DFT (PBEsol) predicts that NbCu2 [I4/mmm] has a ρ × λ (directional average) of 5.955 10⁻¹⁶ Ω m², a (ρλ)_ab of 5.250 10⁻¹⁶ Ω m², a product of resistivity and electron mean free path along the c direction of 8.139 10⁻¹⁶ Ω m², a Poisson's ratio from the Hill-averaged bulk and shear moduli of 0.344, an aggregate compressional wave velocity V_P of 5.310 km s⁻¹ and a polycrystalline transverse sound velocity of 2.590 km s⁻¹.